Calculated properties

Formula	Case	Theory	Remark	Result
α-Al2O3	complex formed by a silicon-on-aluminum substitution and a nitrogen-on-oxygen substitution, charge -1, spin 1/2, about C1 symmetry, nucleus: Al with 6 O at 1.84 to 1.97 Å, 3.34 Å from the atom with the most spin	DD-PBE0 on HSE06 geometries	this charge is never the stable one	quadrupole coupling eQVzz/h of ²⁷Al 2.32 MHz; net spin on the atom (in its Voronoi cell) 0.006 electrons
AlN	strontium-on-aluminum substitution, charge +1, spin 1, about Cs symmetry, nucleus: Al with 4 N at 1.87 to 1.90 Å, 4.51 Å from the atom with the most spin, mean of 2 alike	HSE	-	quadrupole coupling eQVzz/h of ²⁷Al -2.68 MHz; field-gradient asymmetry η 0.63; net spin on the atom (in its Voronoi cell) 0.005 electrons; net p spin on the atom (in its PAW sphere) 0.003 electrons; net d spin on the atom (in its PAW sphere) 0.002 electrons